First-principles data

compound, space group, system, functional, result
TiTa₂IrCo₈, Cm, +2% isotropic strain within the (001) plane, DFT (PBE), longest Ta bond length in the first coordination shell 2.681 Å; strain perpendicular to the (001) plane -1.095 %
Ta₂Nb₃TiC₆, Pm, -1.2% strain applied along the [010] axis, r2SCAN meta-GGA, longest Ta bond length in the first coordination shell 2.241 Å; mean transverse strain ε_trans 0.268 %
TiTaSi₄, F222, +4.5% strain applied along the [100] axis, r2SCAN meta-GGA, longest Ta bond length in the first coordination shell 2.835 Å; mean transverse strain ε_trans -0.594 %
ZrTa₂C₃, P2₁/m, +1% strain applied along the [001] axis, r2SCAN meta-GGA, longest Ta bond length in the first coordination shell 2.265 Å; mean transverse strain ε_trans -0.241 %
TaRuRhCo, Pmmm, -, DFT (PBE), longest Ta bond length in the first coordination shell 2.715 Å
orthorhombic LaTaO₄, -, -, DFT (PBE), longest Ta bond length in the first coordination shell 2.095 Å
TaW₂N₃, Amm2, +1.5% isotropic strain within the (100) plane, DFT (PBEsol), longest Ta bond length in the first coordination shell 2.218 Å; strain perpendicular to the (100) plane -0.914 %
NaTa₃O₈, Pmmn, -1.2% strain applied along the [010] axis, DFT (PBEsol), longest Ta bond length in the first coordination shell 2.023 Å; mean transverse strain ε_trans 0.388 %
AsTaF₈, Cmmm, 0.5 GPa, PBE+D3(BJ), longest Ta bond length in the first coordination shell 1.955 Å; volume change -3.372 %
TiTaWMo, Cmm2, +0.8% isotropic strain within the (010) plane, DFT-LDA, longest Ta bond length in the first coordination shell 2.774 Å; strain perpendicular to the (010) plane -0.855 %
TiTaGe₂Si₂, F222, +1.6% isotropic strain within the (001) plane, DFT-LDA, longest Ta bond length in the first coordination shell 2.852 Å; strain perpendicular to the (001) plane -0.749 %
Ta₃NbC₄, Pmmm, -0.75% strain applied along the [001] axis, DFT (PBE), longest Ta bond length in the first coordination shell 2.245 Å; mean transverse strain ε_trans 0.190 %
ScTaB₂, Pmn2₁, -0.75% isotropic strain within the (010) plane, DFT (PBEsol), longest Ta bond length in the first coordination shell 2.594 Å; strain perpendicular to the (010) plane 0.403 %
Ba2LaTaO6, C2/m, -1% biaxial strain in the (001) plane, DFT (PBEsol), longest Ta bond length in the first coordination shell 2.003 Å; strain perpendicular to the (001) plane 1.042 %
Ta₄WTi₂C₇, Cm, -2.4% isotropic strain within the (001) plane, r2SCAN meta-GGA, longest Ta bond length in the first coordination shell 2.237 Å; strain perpendicular to the (001) plane 1.528 %
Ta6O, C2/m, -3% biaxial strain in the (001) plane, DFT (PBEsol), longest Ta bond length in the first coordination shell 2.216 Å; strain perpendicular to the (001) plane 3.148 %
Ta₂O₅, Cmmm, -2.4% isotropic strain within the (001) plane, DFT (PBEsol), longest Ta bond length in the first coordination shell 2.143 Å; strain perpendicular to the (001) plane 0.267 %
Pb₂BiTaO₆, Amm2, +1.5% isotropic strain within the (100) plane, DFT (PBEsol), longest Ta bond length in the first coordination shell 1.912 Å; strain perpendicular to the (100) plane -0.956 %
HfTi₂TaSi₈, Pm, 6 GPa, r2SCAN meta-GGA, longest Ta bond length in the first coordination shell 2.783 Å; volume change -3.910 %
Cu2TaNbS6, Pmc21, +1.6% uniaxial strain along [010], DFT (PBE), longest Ta bond length in the first coordination shell 2.817 Å; mean transverse strain ε_trans -0.423 %
Ta₄Co₆RhCu, Cm, 4.5 GPa, DFT (PBEsol), longest Ta bond length in the first coordination shell 2.940 Å; volume change -1.648 %
AlTaO₄, Cmc2₁, +1.5% isotropic strain within the (001) plane, DFT (PBEsol), longest Ta bond length in the first coordination shell 2.030 Å; strain perpendicular to the (001) plane -1.665 %
ReTaAs₃, Cm, +2% isotropic strain within the (100) plane, DFT (PBEsol), longest Ta bond length in the first coordination shell 3.344 Å; strain perpendicular to the (100) plane -0.990 %
TaNbAsP, Imm2, -, r2SCAN meta-GGA, longest Ta bond length in the first coordination shell 2.605 Å
M'-YTaO₄, -, -1.5% isotropic strain within the (001) plane, DFT (PBEsol), longest Ta bond length in the first coordination shell 2.213 Å; strain perpendicular to the (001) plane 1.038 %
TaNbO₅, Pm, +2.4% isotropic strain within the (001) plane, DFT (PBEsol), longest Ta bond length in the first coordination shell 2.131 Å; strain perpendicular to the (001) plane -1.458 %
TaTiN₂, Imm2, +3% isotropic strain within the (010) plane, DFT (PBE), longest Ta bond length in the first coordination shell 2.226 Å; strain perpendicular to the (010) plane -0.836 %
HfTa₂Nb₄N₇, Cm, +0.5% isotropic strain within the (001) plane, DFT (PBE), longest Ta bond length in the first coordination shell 2.251 Å; strain perpendicular to the (001) plane -0.451 %
M'-LuTaO4, P2/c, +1.5% uniaxial strain along [010], r2SCAN meta-GGA, longest Ta bond length in the first coordination shell 2.193 Å; mean transverse strain ε_trans -0.250 %
TaMoN2, Imm2, -1.2% uniaxial strain along [010], DFT (PBEsol), longest Ta bond length in the first coordination shell 2.196 Å; mean transverse strain ε_trans 0.320 %
TaW, Cmmm, +1.2% isotropic strain within the (001) plane, DFT (PBEsol), longest Ta bond length in the first coordination shell 2.821 Å; strain perpendicular to the (001) plane -1.271 %
TaNbMo₂As₄, Pm, -2.4% isotropic strain within the (001) plane, DFT (PBE), longest Ta bond length in the first coordination shell 2.777 Å; strain perpendicular to the (001) plane 2.402 %